Ba3SiO in Pm-3m | r²SCAN+rVV10 | volume-specific absorption cross-section σ_abs/V of a small sphere in H₂O (400–700 nm): 18 μm²/μm³ | volume-specific absorption cross-section σ_abs/V of a small sphere in H₂O (700–1350 nm): 5.6 μm²/μm³
UMo13P9 in P-6m2 | r2SCAN | U magnetic moment: 1.92 μB
Y3Mg3CuZn2 in P-62m | r2SCAN | T_lum (film thickness 10 nm): 32 % | hyperbolic bandwidth: 0.00 eV | mean interband ε″ (800–2500 nm): 34
AlPO4 in P6222 | r²SCAN with spin–orbit coupling | r2SCAN band gap with spin-orbit coupling: 6.22 eV; vs lab value: AlPO4 (phase not stated): optical gap 8.1 eV
Tl2MnTi2S6 in C2/m | r2SCAN | me* at 3° from a: 0.82 mₑ | electron effective mass perpendicular to that direction: 1.6 mₑ
Cs2Ba2PuO6 in C2/m | r²SCAN+U | magnetic moment per atom: 0.18 μB/atom
RbKHfO3 in C2/c | r2SCAN | calculated direct band gap: 3.98 eV | calculated Eg^SOC: 3.96 eV
Na3SnSi3O9F in C2/m | r2SCAN | per-atom electron population of the occupied Sn(5s) states: 0.6 | barycentre of the filled part of the Sn 5s band referenced to the valence band edge Ev: -6.76 eV | per-atom electron population of the occupied Sn(5p) states: 0.9 | barycentre of the filled part of the Sn 5p band referenced to the valence band edge Ev: -4.17 eV | per-atom electron population of the occupied Si(3p) states: 0.9 | barycentre of the filled part of the Si 3p band referenced to the valence band edge Ev: -4.14 eV
CoNi5 in Amm2 | r2SCAN | ωp: 6.32 eV | rms electron group velocity at EF: 3.54 ×10⁵ m/s | ρ0 × λ: 6.57 ×10⁻¹⁶ Ω m² | minimum plasma frequency: 5.98 eV | max. plasma freq.: 6.96 eV | electrical resistivity times electron mean free path (ρ·λ) for transport along the best axis: 4.65 ×10⁻¹⁶ Ω m²
HgCd2SeS2 in Cmc21 | r²SCAN+rVV10 | band gap pressure coefficient: 32.9 meV/GPa | calculated ∂Eg/∂(ln V): -1.96 eV | calculated volume deformation potential of the minimum direct band gap: -1.96 eV | bulk modulus: 59.4 GPa
Y3NiRu2 in P4/mmm | r2SCAN | first-neighbor distance r(Y–Ru): 2.90 Å | first-neighbor distance r(Y–Ni): 2.93 Å
Ti2Pd2GaSb in I-42d | r2SCAN | elastic shear modulus: 51.7 GPa | Young's modulus (Y): 137 GPa | Poisson's ratio ν: 0.33 | calculated density: 7.46 g/cc | bulk modulus: 134 GPa | universal elastic anisotropy index: 0.48
FePuF5 in C2/c | r²SCAN+U shifted to the HSE06 gap | static refractive index n(0): 1.51 | high-frequency dielectric constant: 2.28 | 589 nm refractive index: 1.52 | long-wavelength birefringence: 0.028 | birefringence Δn at 589 nm: 0.030 | Vd: 61
ScAu4Zn3 in P4/mmm | r2SCAN | imaginary part of the dielectric constant due to interband transitions at 3 eV: 11 | imaginary part of the dielectric constant due to interband transitions at 5 eV: 5.7
Sr2RhPdGa4 in Amm2 | r2SCAN | product of resistivity and electron mean free path along the least favourable axis: 23.0 ×10⁻¹⁶ Ω m²
HfRhAl in P-62m | r2SCAN | calculated Eg^SOC: 0.00 eV